## InGaZnO$_4$ in a low-density amorphous state at 5.24 g/cm³, In atom (neighbours O at 2.07, 2.07, 2.11, 2.12 and 2.32 Å; nearest metal Zn at 2.96 Å; 5.73 Å from the defect) at an O vacancy holding one H (charge 0; as H on metal; the missing O was bonded to 2 In and 2 Zn; nearest metals In at 2.1 Å, Zn at 2.4 Å, In at 2.4 Å, Zn at 2.6 Å and Ga at 4.1 Å)
r²SCAN results
remark: a learned potential made the glass; this form is never the stable one in HSE06
net s spin on the atom (in its PAW sphere): 0.003 electrons
net p spin on the atom (in its PAW sphere): 0.001 electrons
net d spin on the atom (in its PAW sphere): 0.001 electrons